DFT results

Li₂CsICl₂ [I4̄2m]; rMS-RPBEl (remark: doubtful); hole mass (harmonic mean over directions) 4.981 m_e
ScCrO₄ [I4₁/amd], no spin; GGA-PBEsol; theoretical band gap 0.00 eV